DFT results

| Crystal | Symmetry | Case | Functional | ρ_calc [g/cm^3] | Mean nearest-neighbour distance [Å] | Cell parameter a [Å] | Length of lattice vector b [Å] | Cell length c [Å] | Conventional unit cell angle β [°] |
|---|---|---|---|---|---|---|---|---|---|
| Mg4Zn3O7 | C2/m | ordering with C2/m symmetry, 48% of pairs unlike | DFT-PBEsol | 5.053 | 2.105 | 13.04 | 3.000 | 7.349 | 112.1 |